Simulation summary

Q: What does r²SCAN ΔSCF on r²SCAN+rVV10 geometries give for a Cl atom (bonded to Mo) of intact adsorbed MoO2Cl2 on clean MgO(100) (adsorbate coverage of 0.71 per nm²) (remark: not checked against measurements; a bond of the surface opens)?
A: The Cl 2p3/2 binding-energy shift excluding final-state relaxation, relative to Cl bound to Mo in gaseous MoO₂Cl₂ is -2.17 eV.